{"compound": "the reaction CH3C(CH3)NCCHN* → CH3C(CH2)NCCHN* + H* on Co/Si-terminated CoSi(100)", "method": "harmonic transition-state theory on RPBE//rev-vdW-DF2", "log10 of the forward rate constant in s⁻¹ (200 °C)": 5.2, "log10 of the forward rate constant in s⁻¹ (300 °C)": 6.5, "log10 of the forward rate constant in s⁻¹ (400 °C)": 7.5, "log10 of the backward rate constant in s⁻¹ (300 °C, per site at unit coverages)": 8.7}
{"compound": "decomposition of adsorbed CH3NH to adsorbed CH2NH and adsorbed H on the nitrogen-terminated (10-11) face of ε-TaN", "method": "harmonic transition-state theory on optB88-vdW//rev-vdW-DF2", "remark": "the same calculation in rev-vdW-DF2 missed its lab check on barriers", "log10 of the forward rate constant in s⁻¹ (200 °C)": 2.9, "log10 of the forward rate constant in s⁻¹ (300 °C)": 4.5, "log10 of the forward rate constant in s⁻¹ (400 °C)": 5.7, "log10 of the backward rate constant in s⁻¹ (300 °C, per site at unit coverages)": -2.7}
{"compound": "the reaction Ti(CH3CH(CH3)OH)N* → TiN* + CH3CH(CH3)OH* on N/Ti-terminated TiN(100)", "method": "harmonic transition-state theory on RPBE//rev-vdW-DF2", "log10 of the forward rate constant in s⁻¹ (200 °C)": 5.8, "log10 of the forward rate constant in s⁻¹ (300 °C)": 6.9, "log10 of the forward rate constant in s⁻¹ (400 °C)": 7.7, "log10 of the backward rate constant in s⁻¹ (300 °C, per site at unit coverages)": 11.6}
{"compound": "RuO3(OH)* + H* -> RuO3* + H2O* on Ru (10-11)", "method": "harmonic transition-state theory on optB88-vdW//rev-vdW-DF2", "remark": "the same calculation in rev-vdW-DF2 missed its lab check on barriers; a bond is so stretched that an adsorbate may be little more than its pieces; the saddle is only one stage's, and another may be higher; the barrier may be far too high, as the path may not begin at the reactant's lowest pose; the path may not begin at the reactant's pose; DFT didn't follow the whole path", "log10 of the forward rate constant in s⁻¹ (200 °C, per site at unit coverages)": 1.5, "log10 of the forward rate constant in s⁻¹ (300 °C, per site at unit coverages)": 3.6, "log10 of the forward rate constant in s⁻¹ (400 °C, per site at unit coverages)": 5.0}
{"compound": "the reaction PF* → F* + P* on Si-terminated NiSi2(111)", "method": "harmonic transition-state theory on r2SCAN+rVV10//rev-vdW-DF2", "remark": "the same calculation in rev-vdW-DF2 missed its lab check on barriers", "log10 of the forward rate constant in s⁻¹ (200 °C)": 7.4, "log10 of the forward rate constant in s⁻¹ (300 °C)": 8.4, "log10 of the forward rate constant in s⁻¹ (400 °C)": 9.1, "log10 of the backward rate constant in s⁻¹ (300 °C, per site at unit coverages)": -8.3}
{"compound": "the reaction W(OH)* → WO* + H* on W(110)", "method": "harmonic transition-state theory on r2SCAN+rVV10//rev-vdW-DF2", "remark": "the same calculation in rev-vdW-DF2 missed its lab check on barriers", "log10 of the forward rate constant in s⁻¹ (200 °C)": 2.3, "log10 of the forward rate constant in s⁻¹ (300 °C)": 4.0, "log10 of the forward rate constant in s⁻¹ (400 °C)": 5.2, "log10 of the backward rate constant in s⁻¹ (300 °C, per site at unit coverages)": -0.8}
{"compound": "CCHCHCCCHO* + O* -> CCHCHCCCO* + OH* on Mo (111)", "method": "harmonic transition-state theory on RPBE//rev-vdW-DF2", "log10 of the forward rate constant in s⁻¹ (200 °C, per site at unit coverages)": 2.2, "log10 of the forward rate constant in s⁻¹ (300 °C, per site at unit coverages)": 4.1, "log10 of the forward rate constant in s⁻¹ (400 °C, per site at unit coverages)": 5.5, "log10 of the backward rate constant in s⁻¹ (300 °C, per site at unit coverages)": 4.1}
{"compound": "reaction Al(C2H5)I* → AlI* + C2H5* on Al-terminated γ-TiAl(110)", "method": "harmonic transition-state theory on optB88-vdW//rev-vdW-DF2", "remark": "the same calculation in rev-vdW-DF2 missed its lab check on barriers", "log10 of the forward rate constant in s⁻¹ (200 °C)": 8.2, "log10 of the forward rate constant in s⁻¹ (300 °C)": 8.9, "log10 of the forward rate constant in s⁻¹ (400 °C)": 9.4, "log10 of the backward rate constant in s⁻¹ (300 °C, per site at unit coverages)": 11.5}
{"compound": "surface reaction CHCHCHC(CH)CHC_ads → CCHCHC(CH)CHC_ads + H_ads on single-crystal Rh(111)", "method": "harmonic transition-state theory on RPBE//rev-vdW-DF2", "log10 of the forward rate constant in s⁻¹ (200 °C)": 9.2, "log10 of the forward rate constant in s⁻¹ (300 °C)": 9.9, "log10 of the forward rate constant in s⁻¹ (400 °C)": 10.5, "log10 of the backward rate constant in s⁻¹ (300 °C, per site at unit coverages)": 8.1}
{"compound": "reaction W(CH3C(CH2)(CH3)N)((CH3)3CN)* → W((CH3)3CN)* + CH3C(CH2)(CH3)N* on Si-terminated tetragonal WSi2(112)", "method": "harmonic transition-state theory on rev-vdW-DF2", "remark": "this method missed its lab check on barriers; the saddle has no imaginary mode on a rigid slab", "log10 of the forward rate constant in s⁻¹ (200 °C)": -5.0, "log10 of the forward rate constant in s⁻¹ (300 °C)": -1.9, "log10 of the forward rate constant in s⁻¹ (400 °C)": 0.3, "log10 of the backward rate constant in s⁻¹ (300 °C, per site at unit coverages)": -0.4}
{"compound": "CH3C(O)O* + O* -> CH2C(O)O* + OH* on Ni (111)", "method": "harmonic transition-state theory on r2SCAN+rVV10//rev-vdW-DF2", "remark": "the same calculation in rev-vdW-DF2 missed its lab check on barriers; the barrier may be too low, as DFT didn't follow the whole path", "log10 of the forward rate constant in s⁻¹ (200 °C, per site at unit coverages)": -0.6, "log10 of the forward rate constant in s⁻¹ (300 °C, per site at unit coverages)": 1.6, "log10 of the forward rate constant in s⁻¹ (400 °C, per site at unit coverages)": 3.1, "log10 of the backward rate constant in s⁻¹ (300 °C, per site at unit coverages)": 6.5}
{"compound": "CHCHCHCHCH(a) → CHCHCCHCH(a) + H(a) step on the C49-TiSi2(021) slab terminated by Si (bulk cell with a < c < b)", "method": "harmonic transition-state theory on optB88-vdW//rev-vdW-DF2", "remark": "the same calculation in rev-vdW-DF2 missed its lab check on barriers; the barrier may be too low, as DFT didn't follow the whole path", "log10 of the forward rate constant in s⁻¹ (200 °C)": 11.2, "log10 of the forward rate constant in s⁻¹ (300 °C)": 11.5, "log10 of the forward rate constant in s⁻¹ (400 °C)": 11.8, "log10 of the backward rate constant in s⁻¹ (300 °C, per site at unit coverages)": 2.5}
{"compound": "the reaction COOH* → CO2* + H* on Al/Ir-terminated IrAl(110)", "method": "harmonic transition-state theory on RPBE//rev-vdW-DF2", "log10 of the forward rate constant in s⁻¹ (200 °C)": 4.8, "log10 of the forward rate constant in s⁻¹ (300 °C)": 6.2, "log10 of the forward rate constant in s⁻¹ (400 °C)": 7.2, "log10 of the backward rate constant in s⁻¹ (300 °C, per site at unit coverages)": 7.0}
{"compound": "CH3C(CH2)NCHC_ads → CH3C(CH)NCHC_ads + H_ads on silicon-terminated CoSi2(111)", "method": "harmonic transition-state theory on r2SCAN+rVV10//rev-vdW-DF2", "remark": "the same calculation in rev-vdW-DF2 missed its lab check on barriers", "log10 of the forward rate constant in s⁻¹ (200 °C)": 11.4, "log10 of the forward rate constant in s⁻¹ (300 °C)": 11.8, "log10 of the forward rate constant in s⁻¹ (400 °C)": 12.0, "log10 of the backward rate constant in s⁻¹ (300 °C, per site at unit coverages)": 7.3}
{"compound": "the reaction Al(MeCp)I* → Al(MeCp)* + I* on Al/Sc-terminated Al3Sc(111)", "method": "harmonic transition-state theory on rev-vdW-DF2", "remark": "this method missed its lab check on barriers; an adsorbate has partly split", "log10 of the forward rate constant in s⁻¹ (200 °C)": 11.8, "log10 of the forward rate constant in s⁻¹ (300 °C)": 11.9, "log10 of the forward rate constant in s⁻¹ (400 °C)": 12.0}
{"compound": "reaction Ni(CH2CHCH2)(Cp)* → Ni(CH2CHCH2)* + (Cp)* on Al/Ni-terminated NiAl(110)", "method": "harmonic transition-state theory on r2SCAN+rVV10//rev-vdW-DF2", "remark": "the same calculation in rev-vdW-DF2 missed its lab check on barriers; the saddle is mainly another motion than the bond's breaking", "log10 of the forward rate constant in s⁻¹ (200 °C)": -0.4, "log10 of the forward rate constant in s⁻¹ (300 °C)": 1.8, "log10 of the forward rate constant in s⁻¹ (400 °C)": 3.3, "log10 of the backward rate constant in s⁻¹ (300 °C, per site at unit coverages)": -6.6, "log10 of the reaction probability per collision from the gas (300 °C)": -9.4}
{"compound": "conversion of surface-bound cyclo[CH(SiI)CHCHCHCH] to surface-bound cyclo[CH(Si)CHCHCHCH] and one iodine adatom on the scandium/silicon-terminated (010) face of ScSi (cell edges c < a < b)", "method": "harmonic transition-state theory on optB88-vdW//rev-vdW-DF2", "remark": "the same calculation in rev-vdW-DF2 missed its lab check on barriers; the path may rise further; a lower path, on which other bonds change too, may exist; the barrier may be far too high, as the path may not begin at the reactant's lowest pose; only an estimate, as no saddle converged", "log10 of the forward rate constant in s⁻¹ (200 °C)": 4.3, "log10 of the forward rate constant in s⁻¹ (300 °C)": 5.6, "log10 of the forward rate constant in s⁻¹ (400 °C)": 6.5}
{"compound": "SiClF* -> SiCl* + F* on RhSi(011) with the MnP structure, Si-terminated, in the b < a < c setting", "method": "harmonic transition-state theory on r2SCAN+rVV10//rev-vdW-DF2", "remark": "the same calculation in rev-vdW-DF2 missed its lab check on barriers", "log10 of the forward rate constant in s⁻¹ (200 °C)": 7.1, "log10 of the forward rate constant in s⁻¹ (300 °C)": 8.1, "log10 of the forward rate constant in s⁻¹ (400 °C)": 8.8, "log10 of the backward rate constant in s⁻¹ (300 °C, per site at unit coverages)": 8.5}
{"compound": "NbBr2_ads → NbBr_ads + Br_ads on silicon-terminated NbSi2(10-12)", "method": "harmonic transition-state theory on r2SCAN+rVV10//rev-vdW-DF2", "remark": "the same calculation in rev-vdW-DF2 missed its lab check on barriers; the surface itself rearranges", "log10 of the forward rate constant in s⁻¹ (200 °C)": 9.6, "log10 of the forward rate constant in s⁻¹ (300 °C)": 10.2, "log10 of the forward rate constant in s⁻¹ (400 °C)": 10.6}
{"compound": "the reaction CH3CH(CH3)NC(CH3)O* + O* → CH3C(CH3)NC(CH3)O* + OH* on Cu(111)", "method": "harmonic transition-state theory on RPBE//rev-vdW-DF2", "log10 of the forward rate constant in s⁻¹ (200 °C, per site at unit coverages)": 5.6, "log10 of the forward rate constant in s⁻¹ (300 °C, per site at unit coverages)": 6.9, "log10 of the forward rate constant in s⁻¹ (400 °C, per site at unit coverages)": 7.8, "log10 of the backward rate constant in s⁻¹ (300 °C, per site at unit coverages)": 11.4}
{"compound": "the reaction RuCl2(CO)3* + Al* → RuCl(CO)3* + AlCl* on Al-terminated RuAl(100)", "method": "harmonic transition-state theory on optB88-vdW//rev-vdW-DF2", "remark": "the same calculation in rev-vdW-DF2 missed its lab check on barriers; a lower minimum lies just before the saddle", "log10 of the forward rate constant in s⁻¹ (200 °C, per site at unit coverages)": 13.0, "log10 of the forward rate constant in s⁻¹ (300 °C, per site at unit coverages)": 13.1, "log10 of the forward rate constant in s⁻¹ (400 °C, per site at unit coverages)": 13.1}
{"compound": "the reaction tmm* → CH2C(CH)CH2* + H* on Mo/N-terminated β-Mo2N(001)", "system": "tmm: trimethylenemethane", "method": "harmonic transition-state theory on r2SCAN+rVV10//rev-vdW-DF2", "remark": "the same calculation in rev-vdW-DF2 missed its lab check on barriers; the program warned about an electronic state", "log10 of the forward rate constant in s⁻¹ (200 °C)": 7.5, "log10 of the forward rate constant in s⁻¹ (300 °C)": 8.4, "log10 of the forward rate constant in s⁻¹ (400 °C)": 9.1, "log10 of the backward rate constant in s⁻¹ (300 °C, per site at unit coverages)": 7.0}
{"compound": "SiHI2* → SiI2* + H* on the Si-terminated (10-11) surface of hexagonal MoSi2", "method": "harmonic transition-state theory on optB88-vdW//rev-vdW-DF2", "remark": "the same calculation in rev-vdW-DF2 missed its lab check on barriers; the surface itself rearranges; an adsorbate has partly split; the saddle has no imaginary mode on a rigid slab; the barrier may be too low, as DFT didn't follow the whole path", "log10 of the forward rate constant in s⁻¹ (200 °C)": 11.1, "log10 of the forward rate constant in s⁻¹ (300 °C)": 11.4, "log10 of the forward rate constant in s⁻¹ (400 °C)": 11.6}
{"compound": "reaction C2H6* → 2 CH3* on Si-terminated ZrSi2(021) (axes c < a < b)", "method": "harmonic transition-state theory on optB88-vdW//rev-vdW-DF2", "remark": "the same calculation in rev-vdW-DF2 missed its lab check on barriers", "log10 of the forward rate constant in s⁻¹ (200 °C)": -9.8, "log10 of the forward rate constant in s⁻¹ (300 °C)": -5.9, "log10 of the forward rate constant in s⁻¹ (400 °C)": -3.2, "log10 of the backward rate constant in s⁻¹ (300 °C, per site at unit coverages)": -14.8, "log10 of the reaction probability per collision from the gas (300 °C)": -17.6}